With HISS, we obtain for ZrMoO4(100) surface [Cmmm] (slab thickness = 13.4 Å) a total magnetic moment per atom of 0.3 μ_B/atom.

With WC, we obtain for CoAgCu4(110) surface [P4mm] (slab thickness = 7.3 Å) a total magnetic moment per atom of 0.3 μ_B/atom.

With r2SCAN+rVV10, we obtain for MnTiF6(001) surface [Fm-3m] (slab thickness = 4.0 Å) a total magnetic moment per atom of 0.6 μ_B/atom.

Calculations on the (001) surface of MnO2 [Fd-3m] (8.0 Å film) with r2SCAN+rVV10 (remark: not the ground state) yield a total magnetic moment per atom of 1.0 μ_B/atom.

With TASK, we obtain for the (11-20) surface of CsErS2 [R-3m] (4.0 Å film) a total magnetic moment per atom of 0.8 μ_B/atom.

With DFT-PBEsol, we obtain for PdPt2Ni5 [Cmmm] a total magnetic moment per atom of 0.5 μ_B/atom.

With TASK, we obtain for a 2D slab of PbMn2Br6 [C2/m] (1 monolayer) a total magnetic moment per atom of 1.1 μ_B/atom.

Calculations on MnAu4Ag(101) surface [P4/mmm] (slab thickness = 12.5 Å) with DFT-HSE06 (remark: not the ground state) yield a total magnetic moment per atom of 0.8 μ_B/atom.

Calculations on Pb2FeBiO6(010) surface [C2/m] (slab thickness = 5.7 Å) with r2SCAN+rVV10 (remark: not the ground state) yield a total magnetic moment per atom of 0.3 μ_B/atom.

With PBEsol+SOC, we obtain for tetragonal Sr2CoOsO6(100) surface (slab thickness = 5.5 Å) (remark: doubtful) a total magnetic moment per atom of 0.1 μ_B/atom.

Calculations on the (100) surface of FeRh2Ge [I4/mmm] (5.9 Å film) with DFT-r2SCAN yield a total magnetic moment per atom of 1.0 μ_B/atom.

With DFT-r2SCAN, we obtain for a (100)-oriented film of Hf2TaSi2 (film thickness ~14 Å, plane indexed on the ordered lattice, Ti replacing the outermost Hf atoms) a total magnetic moment per atom of 0.1 μ_B/atom.

Calculations on the (001) surface of NiTa2O6 [P42/mnm] (18.0 Å film) with HSEsol yield a total magnetic moment per atom of 0.2 μ_B/atom.

Calculations on the (010) surface of Fe3B [Pnma] (9.8 Å film) with DFT-HSE06 yield a total magnetic moment per atom of 2.0 μ_B/atom.

Calculations on MgMnTeSe [Pmm2] with DFT-HSE06 yield a total magnetic moment per atom of 1.2 μ_B/atom.

Calculations on a (001) film of NiGaO3 (about 9 Å thick ({0001} on the underlying hexagonal axes), with Al for the outermost Ga) with SCAN+rVV10 yield a total magnetic moment per atom of 0.2 μ_B/atom.

With DFT-r2SCAN, we obtain for Fe2Co4Ni3Pd [P1] a total magnetic moment per atom of 1.5 μ_B/atom.

With MS1, we obtain for Pd3Ni [I4/mmm] a total magnetic moment per atom of 0.5 μ_B/atom.

With OFR2, we obtain for Ti3WO8 [P2] a total magnetic moment per atom of 0.2 μ_B/atom.

Calculations on the (100) surface of HfFeGe [P4/nmm] (9.6 Å film) with vdW-DF-cx yield a total magnetic moment per atom of 0.2 μ_B/atom.

With HISS, we obtain for CsCo3O6 [C2/m] a total magnetic moment per atom of 0.2 μ_B/atom.

Calculations on the (110) surface of NpTe [Pm-3m] (10.4 Å film) with DFT-HSE06 (remark: doubtful: the run may have ended in a false, metastable or unconverged electronic or spin state) yield a total magnetic moment per atom of 2.5 μ_B/atom.

With DFT-PBEsol, we obtain for Pd2Ni3(10-11) surface [R-3m] (slab thickness = 4.5 Å) a total magnetic moment per atom of 0.6 μ_B/atom.

Calculations on Fe5CoNi4 [P4/mmm] with r2SCAN+rVV10 yield a total magnetic moment per atom of 1.9 μ_B/atom.